| crystal | symmetry | case | theory | remark | result |
|---|---|---|---|---|---|
| alpha-WP₂ | - | - | SCAN | doubtful: the average over energy may be far from the value at the Fermi level itself, and can even change the other way | D(E) averaged from about 0.4 eV below to about 0.4 eV above E_F 0.286 states/eV per atom |
| Hf2TiNbSi8 | Pm | Ta substituting for Hf (site 1 of 2), 1 in 4 | rev-vdW-DF2 | doubtful: it includes the strain energy of another functional's geometry | substitution energy 1.12 eV |